Compound; Symmetry; System; Theory; Remark; Work function [eV]
MgPtPd4; Cmmm, No. 65; (100) facet, 5.9 Å film; r2SCAN+SOC; -; 4.79
HfFeGe; I4/mmm, No. 139; (001) facet, 6.6 Å film; optB86b-vdW; doubtful; 3.63